Computed values

compound; space group; system; functional; remark; highest zone-center phonon frequency [cm-1]
VAlO2; R-3m, rhombohedral; -; HSE06; "doubtful: the cells may be in different spin or electronic states, so their differences needn't come from the stated change; without LO-TO splitting"; 656
BaMg4Ge2Si; P4/mmm, tetragonal; -; HSE12; without LO-TO splitting; 316
chalcopyrite AgAlS2; I-42d; -1.2% biaxial strain in the (001) plane; r²SCAN; without LO-TO splitting; 449
Cd2BeS2Te; P3m1; -; PET-OMAD-S (machine-learned potential); without LO-TO splitting; 483